Q: What does r2SCAN+rVV10 give for Ti3NbAs5 (space group P-62m)?
A: The net moment is 0.0 μB per atom.

Task: estimate the r2SCAN+rVV10 result for orthorhombic NiVTe2 (space group Pmna).
Answer: net moment 0.0 μB per atom